| Formula | Case | Functional | Remark | E_ads = E(surface + reactant) − E(surface) − E(reactant) [eV] | Energy of the product state with respect to the non-interacting reactants [eV] |
|---|---|---|---|---|---|
| Si(110), with one H on each top Si atom | etch step (*Si)(*SiH)2Si(OH) + H2O(g) → (*SiH)2Si(OH)2 + *SiH (H2O breaking the Si-Si back bond), 1.25 nm² cell | HSE06-D3(BJ)//r2SCAN+rVV10 | not checked against measurements | -0.37 | -0.33 |